DFT results

When the step running along [-12-10] that results from misorientation towards (0001) on the (10-11) surface of Co (space group P63/mmc) (monolayer-high step on the unreconstructed (10-12) vicinal surface, 5.5 Å wide terraces with closely spaced top two planes, edge termination second lowest in PBEsol energy, with 7-fold coordinated Co as its least coordinated atom) is calculated with r2SCAN+rVV10 on rescaled PBEsol geometries (remark: such dipoles came out smaller than the few measured ones), the step-induced dipole moment μ per edge repeat (μ > 0 lowers the work function) is 0.090 D.